Calculated properties

Q: What does HISS give for oxygen vacancy (V_O) close to the interface between amorphous Al2O3 and amorphous InGa3Zn2O8 (layer: amorphous Al2O3, distance from interface 1: 0.7 Å, bonded atoms: 3 Al) (remark: one site in one model; one charge is only metastable; a lower structure may be missing; the same calculation in HSE06 missed its lab check)?
A: The trap energy ET − EV for the +2/+1 transition, with respect to the a-InGa3Zn2O8 valence band is 5.34 eV and the trap energy ET − EV for the +2/0 transition, with respect to the a-InGa3Zn2O8 valence band is 4.71 eV.

Q: What does r2SCAN give for O vacancy with 2 added H atoms near the amorphous HfO2/amorphous InGa3Zn2O8 interface (d_int = 2.5 Å (in a-InGa3Zn2O8, from interface #1)) (remark: one site in one model; one charge is only metastable; the glass itself may hold the carrier; the passivant doesn't stay bonded at the defect; includes a wider rearrangement of the stack; the same calculation in HSE06 missed its lab check)?
A: The trap energy ET − EV for the +4/+2 transition, with respect to the a-InGa3Zn2O8 valence band is 1.87 eV.